PBE gives Cs2PdHgI5Cl (No. 42) a highest Gamma-point phonon wavenumber of the calculated cell of 258.8 cm⁻¹.